DFT results

With DFT-r2SCAN, we obtain for a thallium atom occupying an aluminum lattice site (Tl_Al) in AlPd3Pt4 (space group C2/m, no. 12) (1 out of 4) a density of electronic states g(E) within roughly 0.4 eV on either side of the Fermi level of 0.958 states/eV per atom. Calculations on a neutral oxygen vacancy defect (v_O) in anatase O2Ti (30-atom host supercell, O-rich regime) with DFT-PBEsol (remark: doubtful: the cell isn't fully relaxed) yield a formation enthalpy of 5.04 eV.